crystal & symmetry & method & result \\
\hline
CuAgAl & I4mm, #107 & r²SCAN & elastic shear modulus 38.0 GPa; modulus of elasticity 104 GPa; ν 0.36; calculated density 7.67 g/cm³; incompressibility K 127 GPa; universal anisotropic index 11 \\
Ca3Ce2ZrP6 & C2/m, #12 & r2SCAN shifted to the HSE06 gap & calculated onset–gap separation (E_onset − E_gap) 0.67 eV; direct absorption onset at α = 10 μm⁻¹ 1.47 eV; 589 nm absorption coefficient due to k-conserving transitions 60 per μm; ideal solar conversion efficiency of a 0.5 micron thick PV cell without phonon-assisted absorption 13.3 % \\